r2SCAN gives HfZr2O6 (I41/amd) a theoretical Eg (direct) of 4.58 eV. HSE06 predicts that Li11Nb12O36 (P1) has a theoretical Eg (direct) of 2.55 eV.